- trigonal Ag₂GaAl₂C (P3̄), (0001) facet: DFT-r2SCAN surface energy 0.13 J/m2
- monoclinic Sr₂IrTaO₆ (P2₁/c): DFT-r2SCAN calculated least direct gap 1.94 eV
- cubic Na₂HgCl₄ (sodium tetrachloromercurate(II)) (Fd3̄m): DD-r2SCANH with spin-orbit coupling excess of the least direct gap over the band gap by DD-r2SCANH 0.00 eV
- Cu2WTe2Se2 (Fmm2): DFT-r2SCAN density 6.34 g/cm³, energy above competing phases 69 meV/atom, cohesive energy 3.87 eV/atom
- rhombohedral Pb₂CrTaO₆ (R3̄): DFT-r2SCAN density 9.87 g/cm³, energy above competing phases 27 meV/atom, cohesive energy 5.62 eV/atom
- La2OSeF2 (P63/m): DFT-r2SCAN density 5.96 g/cm³, energy above competing phases -14 meV/atom, cohesive energy 6.28 eV/atom
- orthorhombic Ni₄GeSi (Pmn2₁): DFT-r2SCAN shear modulus 58 GPa, Young's modulus 160 GPa
- hexagonal Rh₃SnBi₂ (P6/mmm): r2SCAN+rVV10 magnetic moment 0.00 μB/atom
- BaLa2O4 (Fd-3m), (100) surface: HSE06, as a correction to r2SCAN ionisation energy by HSE06 4.70 eV, electron affinity by HSE06 -0.14 eV
- inverse spinel NFO (Imma), (110) facet: DFT-r2SCAN (remark: may be polar) surface energy 1.51 J/m2
- tetragonal KSr₂VO₅ (I4/mcm): DFT-PBEsol formation energy -2.64 eV/atom
- triclinic AgGaSi₃H₂Cl₃ (P1̄): a search for surface states (r2SCAN) calculated part of the gap that surface states fill 0.00 eV, calculated reach of filled surface states into the gap 0.00 eV, calculated reach of empty surface states into the gap 0.00 eV